Calculated properties

compound	space group	case	functional	remark	result	observed
orthorhombic Mn2CoAl2B2	No. 65	(100)-oriented surface, t_film = 5.7 Å	HSE06	-	computed energy gap 0.00 eV	-
TiTa2Ru4Al	-	(110) film, about 9 Å thick, with Ir for the outermost Al	HSE06	-	N(E) within ~0.2 eV of E_F 0.485 states/eV per atom	-
BaNiO2	Cmcm	(100) surface, 8.4 Å film	r2SCAN	-	ionization energy 3.24 eV	-
orthorhombic RuPdGeSi	No. 31	(010)-oriented surface, t_film = 11.3 Å	PBEsol	-	E_surf 2.20 J/m^2	-
rhombohedral La2FeZnO6	No. 148	neutral Fe on the La site, 40-atom supercell, elemental reference states	PBEsol	doubtful	ΔE_f 7.43 eV	-
hexagonal ZrAuCu	No. 187	Cd substituting for Cu, site fraction 1/12	r2SCAN	-	substitution energy E_sub 0.14 eV	-
hexagonal Sc3Ru3Ge2Si	No. 189	neutral Si on the Ru site, 27-atom supercell, elemental reference states	HSE06	doubtful: it includes the strain energy of another functional's geometry	ΔE_f 2.57 eV	-
trigonal In2TeSe	No. 164	nanosheet, 2 monolayers	HSEsol	-	ionization energy 5.96 eV	-
In2S3	Cm	sheet, 2 layers	HSE06+D3	-	computed energy gap 2.18 eV	bulk In2S3 (β, I41/amd): band gap 2.0 eV (direct)
tetragonal Pd2CuAl4	No. 123	Cd substituting for Al, site fraction 1/16	PBEsol	-	substitution energy E_sub 0.88 eV	-
CdHgZn6Te8	Cm	-	r2SCAN	-	computed maximum gap around the Fermi energy 1.102 eV; computed gap between the highest occupied and lowest unoccupied levels 1.102 eV	-
zirconium diiodide	-	Br substituting for I (site 1 of 2) in a sheet, site fraction 1/24	HSE06	-	cell parameter a 3.724 Å; lattice parameter b 6.865 Å; vertical distance between the top and bottom atoms 4.425 Å; average distance from the impurity site to the 3 nearest atoms 2.746 Å; per-atom area change ΔA/A_0 -0.470 %	-